Computed values

We ran DFT (r2SCAN) on triclinic Cu5O2(PO4)2 (P-1) and found that its isochoric specific heat at 298 K is 0.553 J/(g K).